Ca₂La₂Rh [P4/mmm]
functional: r2SCAN meta-GGA
shortest La–Rh bond length: 2.78 angstrom
shortest Ca–Rh bond length: 2.97 angstrom
shortest Ca–Ca distance: 3.94 angstrom

W₂RhB₂ [Immm]
functional: r2SCAN meta-GGA
shortest B–B distance: 1.79 angstrom
shortest Rh–B bond length: 2.18 angstrom
shortest W–B bond length: 2.33 angstrom

ordered ZrPdAgIn₀.₅Al₀.₅ [P4̄m2]
functional: r2SCAN meta-GGA
shortest Pd–Al bond length: 2.78 angstrom
shortest Zr–Pd bond length: 2.78 angstrom
shortest Zr–Ag bond length: 2.81 angstrom
shortest Ag–In bond length: 2.89 angstrom

C₁₃H₁₃ClN₂O₃ [P2₁]
functional: r2SCAN+rVV10
shortest C–Cl bond length: 1.74 angstrom

Nb3VS8 [R-3m]
functional: r2SCAN+rVV10
shortest V–S bond length: 2.42 angstrom
shortest Nb–S bond length: 2.46 angstrom

ordered CoAs₀.₅P₀.₅ [P2₁/m]
functional: r2SCAN meta-GGA
shortest Co–P bond length: 2.18 angstrom
shortest Co–As bond length: 2.32 angstrom

MnFeIrGa [F4̄3m]
functional: r2SCAN meta-GGA
shortest Fe–Ir bond length: 2.60 angstrom
shortest Mn–Ga bond length: 2.60 angstrom

C₈H₁₀Cu₂F₄N₄O₂ [P2₁/c]
functional: r2SCAN+rVV10
shortest O–H bond length: 1.00 angstrom
shortest C–H bond length: 1.08 angstrom
shortest C–N bond length: 1.33 angstrom
shortest H–F bond length: 1.52 angstrom
shortest Cu–F bond length: 1.90 angstrom

La₂RhPd₃Ga₄ [P4̄m2]
functional: r2SCAN meta-GGA
shortest Pd–Ga bond length: 2.51 angstrom
shortest Rh–Ga bond length: 2.51 angstrom
shortest La–Pd bond length: 3.30 angstrom

Ni8SiAs2 [C2/m]
functional: r2SCAN meta-GGA
shortest Ni–As bond length: 2.29 angstrom
shortest Ni–Si bond length: 2.30 angstrom

Hf2Fe2CoIrAl2 [P-4m2]
functional: r2SCAN meta-GGA
shortest Hf–Co bond length: 2.59 angstrom
shortest Hf–Fe bond length: 2.59 angstrom
shortest Fe–Al bond length: 2.62 angstrom
shortest Ir–Al bond length: 2.63 angstrom

AlNS2Cl4 [Pnma]
functional: r2SCAN+rVV10
shortest N–S bond length: 1.49 angstrom
shortest Al–Cl bond length: 2.14 angstrom

UHfN₂ [R3̄m]
functional: r2SCAN meta-GGA
shortest Hf–N bond length: 2.24 angstrom
shortest U–N bond length: 2.49 angstrom

Cs₂Hg(NO₃)₂ [C2/m]
functional: r2SCAN meta-GGA
shortest N–O bond length: 1.25 angstrom
shortest Cs–O bond length: 3.15 angstrom
shortest Hg–O bond length: 3.22 angstrom

CuNi3Se6 [R3]
functional: r2SCAN meta-GGA
shortest Ni–Se bond length: 2.39 angstrom
shortest Cu–Se bond length: 2.45 angstrom

La6InSi2 [Immm]
functional: r2SCAN meta-GGA
shortest Si–Si distance: 2.38 angstrom
shortest La–Si bond length: 3.07 angstrom
shortest La–In bond length: 3.36 angstrom

ordered Rb₀.₄Li₀.₆F [Ibam]
functional: r2SCAN meta-GGA
shortest Li–F bond length: 1.84 angstrom
shortest Rb–F bond length: 2.64 angstrom

TiV4Fe [C2/m]
functional: r2SCAN meta-GGA
shortest V–V distance: 2.51 angstrom
shortest V–Fe bond length: 2.52 angstrom
shortest Ti–Fe bond length: 2.62 angstrom

Fe2IrPt6 [Fmmm]
functional: r2SCAN meta-GGA
shortest Fe–Pt bond length: 2.65 angstrom
shortest Fe–Ir bond length: 2.67 angstrom

Y₃ZnGa₃Sn₂ [P6̄2m]
functional: r2SCAN meta-GGA
shortest Zn–Ga bond length: 2.74 angstrom
shortest Y–Zn bond length: 2.81 angstrom
shortest Ga–Sn bond length: 2.89 angstrom

Rb(H₂SO₄)(HSO₄) [P2₁/c]
functional: r2SCAN meta-GGA
shortest H–O bond length: 1.00 angstrom
shortest S–O bond length: 1.43 angstrom
shortest Rb–O bond length: 2.93 angstrom

PdBi2 [Fm-3m]
functional: r2SCAN+rVV10
shortest Pd–Bi bond length: 2.93 angstrom

RaCe₂MnS₅ [I4/mcm]
functional: r2SCAN meta-GGA
shortest Mn–S bond length: 2.34 angstrom
shortest Ce–S bond length: 2.81 angstrom
shortest Ra–S bond length: 3.45 angstrom

InSn₃ [I4/mmm]
functional: r2SCAN meta-GGA
shortest In–Sn bond length: 3.30 angstrom
shortest Sn–Sn distance: 3.30 angstrom